Simulation summary

Within MACE-MPA-0 (machine-learned potential), neutral H in an interstitial position in trigonal Pt$_{5}$S$_{5}$Se$_{3}$Te$_{2}$ in P3m1, trigonal (45-atom supercell, elemental reference states) (remark: doubtful: it includes the strain energy of another functional's geometry) is found to have an E$_{f}$ of 0.63 eV.
Within PBEsol, a neutral vacant Sb site in orthorhombic Cs$_{4}$Cu$_{2}$SbBi in Amm2, orthorhombic (32-atom supercell, elemental reference states) is found to have an E$_{f}$ of 2.82 eV.
Within AM05, a neutral vacant Y site in cubic MgY$_{3}$N (magnesium yttrium nitride) in Pm$\bar{3}$m, cubic (40-atom supercell, elemental reference states) (remark: doubtful: it includes the strain energy of another functional's geometry) is found to have an E$_{f}$ of 2.67 eV.
Within PBEsol, a neutral Li interstitial in KBaVF6 in P3m1 (27-atom cell, from the pure elements) is found to have an E$_{f}$ of -1.25 eV.
Within r2SCAN+SOC, a neutral Ca interstitial in Ca5Si2Bi in Fmmm (32-atom cell, from the pure elements) (remark: doubtful: it includes the strain energy of another functional's geometry) is found to have an E$_{f}$ of 2.88 eV.
A neutral Al antisite on the Ti site in rhombohedral titanium trialuminide (TiAl$_{3}$) in R$\bar{3}$m, rhombohedral (Ti-rich environment, 36 atoms per supercell) was studied in PET-OMat-S (machine-learned potential), where its E$_{f}$ equals 0.12 eV.
Within MACE-MPA-0 (machine-learned potential), neutral interstitial Y in tetragonal Y$_{5}$Sc$_{3}$ intermetallic in P4mm, tetragonal (Y-rich environment, 32 atoms per supercell) is found to have an E$_{f}$ of 1.61 eV.
A neutral Au vacancy in Sr2AuBiO6 in C2/m (50-atom cell, from the pure elements) was studied in PBEsol, where its E$_{f}$ equals 5.21 eV.
A neutral Zr vacancy in HfZr2TiSi8 in Amm2 (36-atom cell, from the pure elements) was studied in PBEsol, where its E$_{f}$ equals 3.67 eV.
A neutral Ge antisite on the Si site (site 2 of 5) in trigonal Ge$_{2}$Si$_{5}$C in P3m1, trigonal (32-atom supercell, elemental reference states) was studied in r2SCAN, where its E$_{f}$ equals 0.08 eV.
Neutral interstitial Cu in orthorhombic SrCu$_{3}$O$_{4}$ (strontium copper oxide) in Cmmm, orthorhombic (32-atom supercell, elemental reference states) was studied in r2SCAN+D3(BJ) (remark: doubtful: it includes the strain energy of another functional's geometry), where its E$_{f}$ equals 1.41 eV.
Within optB88-vdW, a neutral vacant Sc site in rhombohedral ScZrP$_{2}$ (scandium zirconium phosphide) in R$\bar{3}$m, rhombohedral (52-atom supercell, elemental reference states) (remark: doubtful: it includes the strain energy of another functional's geometry) is found to have an E$_{f}$ of 3.99 eV.
A neutral Ga vacancy (site 2 of 3) in YCu6Ga6 in C2/m (26-atom cell, from the pure elements) was studied in SOGGA11 (remark: doubtful: it includes the strain energy of another functional's geometry), where its E$_{f}$ equals 0.82 eV.
A neutral vacant O site (site 1 of 3) in monoclinic RbTaP$_{2}$O$_{8}$ in C2/m, monoclinic (36-atom supercell, elemental reference states) was studied in r2SCAN, where its E$_{f}$ equals 5.06 eV.
Within rVV10, a neutral Mo antisite on the Nb site (next to 6 Se) in orthorhombic NbMoSSe$_{3}$ in Pmm2, orthorhombic (24-atom supercell, elemental reference states) is found to have an E$_{f}$ of 0.54 eV.
Within r2SCAN, a neutral Al vacancy in SrAl2Te4 in I422 (28-atom cell, from the pure elements) is found to have an E$_{f}$ of 3.47 eV.
A neutral Mo antisite on the S site (site 4 of 8) in trigonal ZrNb$_{2}$MoS$_{8}$ (zirconium niobium molybdenum sulfide) in P3m1, trigonal (36-atom supercell, elemental reference states) was studied in HSE06 (remark: doubtful: it includes the strain energy of another functional's geometry), where its E$_{f}$ equals 3.52 eV.
A neutral vanadium antisite on the W site in tetragonal V$_{3}$W intermetallic in P4/mmm, tetragonal (W-rich environment, 32 atoms per supercell) was studied in r2SCAN, where its E$_{f}$ equals 0.19 eV.
A neutral vacant Al site (site 3 of 4) in orthorhombic InGa$_{2}$Al$_{5}$N$_{8}$ (indium gallium aluminum nitride) in Pmm2, orthorhombic (32-atom supercell, elemental reference states) was studied in AM05 (remark: doubtful: it includes the strain energy of another functional's geometry), where its E$_{f}$ equals 6.82 eV.
Within PET-OMat-S (machine-learned potential), neutral interstitial Si in orthorhombic MgRuSi$_{4}$ (magnesium ruthenium silicide) in Fmmm, orthorhombic (24-atom supercell, elemental reference states) (remark: doubtful: the cell, or its vacuum, may be too small for this result) is found to have an E$_{f}$ of 1.02 eV.
Within BEEF-vdW, a neutral Hf-on-Fe antisite in HfTiFe2Ir2Ga2 in P-4m2 (32-atom cell, from the pure elements) (remark: doubtful: it includes the strain energy of another functional's geometry) is found to have an E$_{f}$ of 2.40 eV.
A neutral vacant Pt site (site 1 of 3) in tetragonal Pt$_{5}$Ag intermetallic in P4/mmm, tetragonal (Pt-rich environment, 24 atoms per supercell) was studied in LDA (remark: doubtful: it includes the strain energy of another functional's geometry), where its E$_{f}$ equals 1.43 eV.
A neutral O vacancy (next to 4 Ca and 1 Pt) in Ca2PtO4 in Pbam (28-atom cell, from the pure elements) was studied in SevenNet-l3i5 (machine-learned potential), where its E$_{f}$ equals 3.31 eV.
Within OFR2, a neutral Nb vacancy (site 1 of 2) in TaNb2MoS8 in Pmm2 (24-atom cell, from the pure elements) (remark: doubtful: it includes the strain energy of another functional's geometry) is found to have an E$_{f}$ of 5.77 eV.